When LiBe2AlTe4 [I-42m] is calculated with r2SCAN meta-GGA, the mass per unit volume is 4.51 g/cm³, the energy above the convex hull of competing phases is 43 meV atom⁻¹ and the cohesive energy (E_coh) is 3.35 eV/atom.
When ordered Ga0.75Al1.25O3 [#8] is calculated with r2SCAN meta-GGA, the mass per unit volume is 4.58 g/cm³, the energy above the convex hull of competing phases is 9 meV atom⁻¹ and the cohesive energy (E_coh) is 5.87 eV/atom.
When Th2Fe2Cl [#194] is calculated with r2SCAN meta-GGA, the mass per unit volume is 8.48 g/cm³, the cohesive energy (E_coh) is 5.06 eV/atom and the density of states at the Fermi level is 0.429 per eV per atom.
When Ag2Ir2O7 [Imma] is calculated with r2SCAN meta-GGA, the mass per unit volume is 9.21 g/cm³, the cohesive energy (E_coh) is 4.24 eV/atom and the density of states at the Fermi level is 0.363 per eV per atom.
When LiAlO2 [Fd-3m] is calculated with r2SCAN meta-GGA, the mass per unit volume is 3.46 g/cm³, the energy above the convex hull of competing phases is 9 meV atom⁻¹ and the cohesive energy (E_coh) is 5.67 eV/atom. Measurements on LiAlO2 (γ, P41212) find a density of 2.605 g/cm³.
When Ba3BeO3(O2) [#11] is calculated with r2SCAN meta-GGA, the mass per unit volume is 5.00 g/cm³, the energy above the convex hull of competing phases is 59 meV atom⁻¹ and the cohesive energy (E_coh) is 5.23 eV/atom.
When Hf4Zr2SiN8 [#139] is calculated with r2SCAN meta-GGA, the mass per unit volume is 9.67 g/cm³, the energy above the convex hull of competing phases is 158 meV atom⁻¹, the cohesive energy (E_coh) is 7.00 eV/atom and the density of states at the Fermi level is 0.20 per eV per atom.
We ran r2SCAN meta-GGA on rocksalt TaC [#225] and found that its mass per unit volume is 14.43 g/cm³, its energy above the convex hull of competing phases is -30 meV atom⁻¹, its cohesive energy (E_coh) is 8.44 eV/atom and its density of states at the Fermi level is 0.30 per eV per atom. When it is measured, the density is 14.5 g/cm³ (fcc) and the cohesive energy is 8.485 eV per atom (NaCl-type).